Calculated properties

Crystal, Symmetry, Theory, Result
LaAg4Al, Cmmm, r2SCAN meta-GGA, states at the Fermi level 0.44 per eV per atom
KCu6P2, P4/mmm, r2SCAN meta-GGA, colour CIELAB (L*) 69; colour CIELAB (a*) -2; colour CIELAB (b*) -1; colour CIELAB (C*) 3
Zn28In, I-43m, r2SCAN meta-GGA, states at the Fermi level 0.26 per eV per atom
LaAlSn, P-6m2, r2SCAN meta-GGA, plasma frequency 1.84 eV; rms Fermi velocity 4.49 ×10⁵ m/s; resistivity times mean free path 74.3 ×10⁻¹⁶ Ω m²; lowest plasma frequency 1.64 eV; highest plasma frequency 1.93 eV; resistivity times mean free path along best axis 70.6 ×10⁻¹⁶ Ω m²